Relaxed structures from a DFT study of hexafluoroacetylacetone (enol) adsorbed on bare bixbyite In2O3(111)

They can include metastable forms and reference structures, such as a clean host or a free molecule. Learned potentials proposed many of the starting structures, and made any amorphous part.

A slab (C5F6H2In48O74), relaxed in r2SCAN+rVV10 with the first 40 atoms held:
135
Lattice="14.3236 0 0 -7.1618 12.4046 0 0 0 29" pbc="T T F"
O -0.072 6.263 5
O 1.769 9.211 5
O -1.705 9.331 5
O 3.417 6.011 5.369
O -3.668 6.436 5.37
O 0.243 12.359 5.369
O 10.505 0.03 5.508
O 8.788 2.981 5.468
O 1.933 3.287 5.507
O 5.347 3.3 5.468
O 7.343 6.12 5.468
O 9.039 9.083 5.508
In -0.003 8.268 5.784
In 6.966 1.944 5.857
In 9.152 5.06 5.857
In 5.36 5.396 5.857
In -1.804 5.543 5.966
In 3.259 8.071 5.965
In -1.462 11.191 5.966
In 10.611 2.016 6.104
In 3.6 2.203 6.105
In 1.517 5.307 6.093
In 7.268 8.181 6.105
In -3.327 8.433 6.094
In 1.802 11.065 6.093
In 0.326 2.225 6.333
In -5.4 11.005 6.333
In 5.066 11.575 6.333
O 1.904 0.682 6.372
O 12.775 1.308 6.37
O 6.798 10.41 6.373
O 5.116 0.781 6.595
O 11.085 4.04 6.595
O 5.277 7.579 6.595
O -0.346 4.232 6.854
O 3.665 9.989 6.854
O -3.326 10.585 6.854
O 1.596 7.308 7.069
O -1.633 7.364 7.07
O 0.03 10.133 7.069
O 7.214 2.211 7.944
O 5.468 5.04 7.943
O 8.812 5.159 7.954
O 10.525 1.81 8.241
O 3.466 2.384 8.225
O 7.498 8.206 8.232
O 1.92 4.87 8.365
O -3.915 8.292 8.364
O 1.981 11.643 8.368
O 0.3 1.977 8.475
O -5.6 11.136 8.475
O 5.281 11.682 8.471
In 5.343 1.292 8.746
In 5.606 7.111 8.738
In 2.051 0.825 8.807
In 10.534 3.981 8.758
In 6.854 10.225 8.81
In 12.584 1.342 8.86
In -0.002 4.138 8.976
In 7.159 4.141 8.964
In -3.575 10.331 8.97
In 3.567 10.333 8.987
In 1.74 6.933 9.136
In -2.05 7.439 9.118
In 0.316 10.442 9.134
In 8.693 1.151 9.155
In 3.79 4.28 9.16
In 8.976 6.974 9.188
O -0.319 6.274 9.48
O 1.908 9.011 9.537
O 5.202 9.032 9.528
O -1.581 9.528 9.465
O -1.928 3.365 9.603
O -3.259 12.376 9.571
O 6.808 0.07 9.68
O 10.856 5.87 9.714
O 3.808 6.427 9.667
O 5.51 3.114 9.974
O 8.854 3.234 9.966
O 7.1 6.077 9.984
O 1.647 0.923 10.857
O 12.724 0.877 10.948
O 7.081 10.574 10.907
O 0.339 4.04 11.101
O -3.846 10.097 11.091
O 3.592 10.706 11.122
O 8.987 0.717 11.285
O 3.233 4.198 11.317
O 9.209 7.494 11.337
O 1.545 6.969 11.537
O 0.34 10.305 11.477
In -0.321 6.063 11.624
O -1.913 7.594 11.569
In -1.758 9.671 11.604
In 2.089 9.131 11.748
In 5.383 9.5 11.733
In 7.029 0.083 11.814
In 10.725 6.072 11.844
In 3.686 6.192 11.806
In -3.821 12.248 11.841
In 10.944 0.258 11.926
In -1.519 2.983 11.86
In 1.808 2.741 11.978
In 8.633 9.485 11.981
In 0.067 0.038 12.108
In 8.917 2.905 12.064
In 5.169 3.197 12.079
In 7.346 6.318 12.087
O 3.909 8.152 12.222
O -1.926 5.001 12.448
O -1.893 11.587 12.444
O 6.965 2.14 12.471
O 10.879 2.323 12.462
O 8.967 4.987 12.478
O 5.535 5.263 12.459
O 3.66 1.832 12.579
O 6.949 8.317 12.587
O 0.074 2.002 12.93
O -5.466 11.357 12.931
O 5.441 11.325 13.136
O 2.213 9.713 13.899
H 2.706 11.151 13.934
O 3.381 11.92 13.981
F 2.453 7.004 14.334
C 4.644 11.286 14.292
C 3.258 9.245 14.576
C 4.405 9.907 14.813
F 12.544 1.043 14.92
C 3.041 7.88 15.203
H 5.2 9.443 15.377
C 5.294 12.187 15.361
F 4.172 7.307 15.62
F 6.531 11.752 15.64
F 2.205 7.967 16.248
F 4.586 12.191 16.494

A slab (C5F6H2In48O74), relaxed in r2SCAN+rVV10 with the first 40 atoms held:
135
Lattice="14.3236 0 0 -7.1618 12.4046 0 0 0 29" pbc="T T F"
O -0.072 6.263 5
O 1.769 9.211 5
O -1.705 9.331 5
O 3.417 6.011 5.369
O -3.668 6.436 5.37
O 0.243 12.359 5.369
O 10.505 0.03 5.508
O 8.788 2.981 5.468
O 1.933 3.287 5.507
O 5.347 3.3 5.468
O 7.343 6.12 5.468
O 9.039 9.083 5.508
In -0.003 8.268 5.784
In 6.966 1.944 5.857
In 9.152 5.06 5.857
In 5.36 5.396 5.857
In -1.804 5.543 5.966
In 3.259 8.071 5.965
In -1.462 11.191 5.966
In 10.611 2.016 6.104
In 3.6 2.203 6.105
In 1.517 5.307 6.093
In 7.268 8.181 6.105
In -3.327 8.433 6.094
In 1.802 11.065 6.093
In 0.326 2.225 6.333
In -5.4 11.005 6.333
In 5.066 11.575 6.333
O 1.904 0.682 6.372
O 12.775 1.308 6.37
O 6.798 10.41 6.373
O 5.116 0.781 6.595
O 11.085 4.04 6.595
O 5.277 7.579 6.595
O -0.346 4.232 6.854
O 3.665 9.989 6.854
O -3.326 10.585 6.854
O 1.596 7.308 7.069
O -1.633 7.364 7.07
O 0.03 10.133 7.069
O 7.205 2.216 7.947
O 8.806 5.17 7.947
O 5.447 5.046 7.952
O 10.523 1.817 8.235
O 3.469 2.387 8.229
O 7.493 8.204 8.231
O 1.923 4.868 8.379
O -3.916 8.293 8.36
O 1.984 11.646 8.357
O 0.284 1.971 8.478
O -5.603 11.138 8.477
O 5.289 11.676 8.468
In 5.601 7.109 8.74
In 2.048 0.832 8.801
In 5.349 1.288 8.762
In 10.528 3.988 8.753
In 6.85 10.211 8.806
In 12.56 1.332 8.886
In -0.003 4.127 8.98
In 7.152 4.146 8.962
In -3.575 10.332 8.968
In 3.579 10.352 8.983
In 8.695 1.159 9.149
In 1.739 6.926 9.13
In -2.047 7.442 9.118
In 0.311 10.46 9.124
In 3.783 4.279 9.194
In 8.976 6.976 9.184
O -0.314 6.268 9.483
O 1.917 9.009 9.504
O 5.188 9.014 9.55
O -1.576 9.528 9.458
O -1.935 3.368 9.607
O -3.267 12.379 9.576
O 6.814 0.069 9.703
O 10.859 5.875 9.711
O 3.805 6.445 9.71
O 5.501 3.122 9.986
O 8.852 3.266 9.957
O 7.097 6.079 9.98
O 1.64 0.954 10.852
O 7.07 10.551 10.889
O 12.653 0.867 10.97
O 0.326 4.025 11.115
O -3.83 10.09 11.084
O 3.622 10.692 11.121
O 9.024 0.76 11.222
O 9.209 7.498 11.333
O 3.22 4.22 11.358
O 0.363 10.281 11.457
In -0.323 6.058 11.623
O 1.545 6.98 11.562
O -1.905 7.596 11.565
In -1.748 9.676 11.597
In 2.106 9.153 11.668
In -1.561 2.973 11.843
In 10.723 6.077 11.842
In 3.685 6.237 11.838
In 5.36 9.492 11.765
In -3.795 12.253 11.831
In 7.131 0.058 11.869
In 0.06 0.028 12.031
In 1.785 2.741 12.009
In 8.631 9.484 11.963
In 10.898 0.225 12.1
In 8.917 2.907 12.053
In 5.166 3.196 12.09
In 7.349 6.312 12.08
O -1.932 5 12.447
O 3.825 8.213 12.428
O -1.85 11.595 12.423
O 6.97 2.143 12.47
O 10.86 2.333 12.519
O 8.968 4.994 12.478
O 5.524 5.282 12.466
O 3.644 1.836 12.593
O 6.931 8.307 12.555
O -5.451 11.364 12.874
O 0.012 1.974 12.958
O 5.525 11.352 13.13
O 2.377 11.696 13.514
F 1.314 9.095 14.041
H 12.836 1.082 14.408
C 2.802 10.91 14.474
C 5.203 11.59 14.493
O 12.041 0.552 14.614
C 1.694 10.033 15.015
C 4.046 10.762 14.966
F 6.946 10.082 15.106
F -6.923 12.209 15.139
F 0.583 10.723 15.274
C 6.444 11.297 15.367
H 4.224 10.038 15.745
F 2.011 9.318 16.086
F 6.144 11.347 16.671

A slab (C5F6H2In48O74), relaxed in r2SCAN+rVV10 with the first 40 atoms held:
135
Lattice="14.3236 0 0 -7.1618 12.4046 0 0 0 29" pbc="T T F"
O -0.072 6.263 5
O 1.769 9.211 5
O -1.705 9.331 5
O 3.417 6.011 5.369
O -3.668 6.436 5.37
O 0.243 12.359 5.369
O 10.505 0.03 5.508
O 8.788 2.981 5.468
O 1.933 3.287 5.507
O 5.347 3.3 5.468
O 7.343 6.12 5.468
O 9.039 9.083 5.508
In -0.003 8.268 5.784
In 6.966 1.944 5.857
In 9.152 5.06 5.857
In 5.36 5.396 5.857
In -1.804 5.543 5.966
In 3.259 8.071 5.965
In -1.462 11.191 5.966
In 10.611 2.016 6.104
In 3.6 2.203 6.105
In 1.517 5.307 6.093
In 7.268 8.181 6.105
In -3.327 8.433 6.094
In 1.802 11.065 6.093
In 0.326 2.225 6.333
In -5.4 11.005 6.333
In 5.066 11.575 6.333
O 1.904 0.682 6.372
O 12.775 1.308 6.37
O 6.798 10.41 6.373
O 5.116 0.781 6.595
O 11.085 4.04 6.595
O 5.277 7.579 6.595
O -0.346 4.232 6.854
O 3.665 9.989 6.854
O -3.326 10.585 6.854
O 1.596 7.308 7.069
O -1.633 7.364 7.07
O 0.03 10.133 7.069
O 7.213 2.197 7.975
O 5.455 5.036 7.966
O 8.804 5.15 7.958
O 10.509 1.821 8.24
O 3.497 2.39 8.244
O 7.483 8.201 8.233
O -3.92 8.287 8.349
O 1.931 4.864 8.365
O 1.97 11.649 8.382
O 0.305 1.984 8.467
O -5.602 11.138 8.461
O 5.278 11.678 8.463
In 10.537 3.992 8.746
In 2.045 0.824 8.813
In 5.36 1.279 8.773
In 5.598 7.133 8.755
In 6.845 10.217 8.825
In 12.573 1.345 8.867
In -0.002 4.131 8.968
In 7.16 4.139 8.984
In -3.594 10.326 8.96
In 3.576 10.357 8.992
In 1.737 6.91 9.114
In -2.05 7.437 9.109
In 0.308 10.435 9.116
In 8.72 1.15 9.22
In 3.795 4.282 9.184
In 8.969 6.979 9.186
O -0.309 6.279 9.482
O 1.894 8.99 9.482
O -1.58 9.525 9.462
O -1.931 3.396 9.578
O 5.169 9.037 9.582
O -3.256 12.37 9.557
O 6.839 0.058 9.749
O 10.853 5.885 9.703
O 3.802 6.447 9.699
O 8.868 3.25 10.005
O 7.093 6.075 9.988
O 5.551 3.092 10.06
O 1.622 0.898 10.858
O 12.7 0.925 10.906
O 7.13 10.531 10.867
O 0.351 4.032 11.085
O -3.863 10.075 11.064
O 3.458 10.72 11.124
O 3.208 4.241 11.339
O 9.204 7.505 11.326
O 9.008 0.811 11.38
O 0.341 10.201 11.527
In -0.32 6.04 11.617
O 1.55 6.96 11.582
O -1.909 7.582 11.57
In 2.108 9.095 11.63
In -1.805 9.65 11.594
In -1.482 2.949 11.842
In 10.742 6.107 11.833
In 3.701 6.269 11.827
In -3.854 12.23 11.816
In 5.362 9.615 11.859
In -0.032 12.326 11.865
In 1.786 2.71 11.971
In 8.613 9.482 11.98
In 11.027 0.174 12.149
In 9.141 2.964 12.083
In 5.056 3.274 12.109
In 7.358 6.339 12.085
In 7.151 12.393 12.155
O -1.93 4.984 12.42
O 3.844 8.232 12.41
O -1.914 11.576 12.381
O 9 5.025 12.464
O 5.519 5.305 12.467
O 3.649 1.827 12.557
O 11.011 2.268 12.603
O 6.921 8.313 12.588
O 6.921 2.214 12.773
O -5.455 11.343 12.933
O 0.086 1.992 12.952
O 5.431 11.427 12.972
C 7.377 1.85 14.074
F 2.061 9.758 14.12
O 9.706 0.014 14.18
O 8.684 2.375 14.225
C 7.352 0.357 14.28
H 9.329 1.613 14.325
C 1.354 12.02 14.393
H -0.755 12.326 14.578
F -0.011 10.058 14.701
C 1.225 10.559 14.844
F 5.225 2.259 14.993
F 6.628 3.907 14.981
C 6.525 2.58 15.131
F 1.583 10.43 16.117
F 6.906 2.261 16.367

A slab (C5F6H2In48O74), relaxed in r2SCAN+rVV10 with the first 40 atoms held:
135
Lattice="14.3236 0 0 -7.1618 12.4046 0 0 0 29" pbc="T T F"
O -0.072 6.263 5
O 1.769 9.211 5
O -1.705 9.331 5
O 3.417 6.011 5.369
O -3.668 6.436 5.37
O 0.243 12.359 5.369
O 10.505 0.03 5.508
O 8.788 2.981 5.468
O 1.933 3.287 5.507
O 5.347 3.3 5.468
O 7.343 6.12 5.468
O 9.039 9.083 5.508
In -0.003 8.268 5.784
In 6.966 1.944 5.857
In 9.152 5.06 5.857
In 5.36 5.396 5.857
In -1.804 5.543 5.966
In 3.259 8.071 5.965
In -1.462 11.191 5.966
In 10.611 2.016 6.104
In 3.6 2.203 6.105
In 1.517 5.307 6.093
In 7.268 8.181 6.105
In -3.327 8.433 6.094
In 1.802 11.065 6.093
In 0.326 2.225 6.333
In -5.4 11.005 6.333
In 5.066 11.575 6.333
O 1.904 0.682 6.372
O 12.775 1.308 6.37
O 6.798 10.41 6.373
O 5.116 0.781 6.595
O 11.085 4.04 6.595
O 5.277 7.579 6.595
O -0.346 4.232 6.854
O 3.665 9.989 6.854
O -3.326 10.585 6.854
O 1.596 7.308 7.069
O -1.633 7.364 7.07
O 0.03 10.133 7.069
O 7.22 2.215 7.943
O 8.797 5.143 7.944
O 5.444 5.052 7.954
O 10.521 1.81 8.224
O 3.463 2.39 8.232
O 7.488 8.21 8.242
O 1.933 4.868 8.365
O -3.917 8.299 8.368
O 1.979 11.632 8.365
O 0.312 1.986 8.475
O -5.6 11.138 8.471
O 5.293 11.677 8.475
In 5.357 1.3 8.738
In 10.528 3.982 8.745
In 2.037 0.824 8.81
In 12.578 1.364 8.808
In 5.604 7.132 8.758
In 6.864 10.228 8.859
In -0.002 4.143 8.97
In 7.153 4.13 8.964
In -3.575 10.327 8.988
In 3.574 10.334 8.976
In 1.739 6.91 9.117
In -2.044 7.457 9.135
In 0.283 10.445 9.136
In 8.717 1.142 9.16
In 3.791 4.287 9.188
In 8.976 6.953 9.155
O -0.304 6.272 9.466
O 1.883 8.991 9.48
O -1.601 9.552 9.537
O -3.266 12.395 9.528
O -1.931 3.395 9.571
O 5.207 9.053 9.603
O 6.849 0.085 9.667
O 10.854 5.862 9.68
O 3.807 6.467 9.714
O 5.505 3.11 9.984
O 8.867 3.215 9.974
O 7.091 6.051 9.967
O 1.621 0.845 10.907
O 12.695 0.965 10.858
O 7.196 10.581 10.947
O 0.335 4.026 11.091
O -3.91 10.163 11.123
O 3.488 10.679 11.1
O 9.067 0.701 11.317
O 3.225 4.229 11.338
O 9.204 7.425 11.285
O -1.937 7.548 11.479
O 0.349 10.259 11.538
In -0.34 6.047 11.605
O 1.537 6.951 11.569
In 2.067 9.095 11.624
In -1.795 9.649 11.749
In -3.762 12.317 11.733
In 7.113 0.097 11.806
In -1.539 2.972 11.841
In 10.732 6.046 11.815
In 3.698 6.252 11.844
In 8.623 9.35 11.926
In 5.333 9.598 11.859
In 11.041 0.195 11.979
In 1.788 2.734 11.981
In 14.251 0.039 12.107
In 8.966 2.878 12.079
In 5.174 3.203 12.087
In 7.344 6.27 12.064
O -1.857 11.715 12.222
O -1.932 4.972 12.444
O 3.789 8.236 12.448
O 6.994 2.163 12.459
O 8.982 4.963 12.471
O 5.516 5.273 12.478
O 6.867 8.261 12.462
O 3.641 1.859 12.587
O 10.902 2.254 12.579
O 0.054 1.993 12.931
O 5.386 11.468 12.931
O -5.375 11.451 13.133
H -3.852 9.174 13.937
O -2.36 9.47 13.901
O -4.856 9.373 13.982
C -4.941 10.783 14.291
F -0.135 11.031 14.336
C -2.48 10.611 14.574
C -3.629 11.272 14.81
F 7.145 10.333 14.922
C -1.191 11.113 15.199
C -6.047 10.895 15.36
H -3.628 12.194 15.372
F -6.295 12.184 15.634
F -1.262 12.384 15.602
F -0.854 10.359 16.256
F -5.692 10.287 16.496
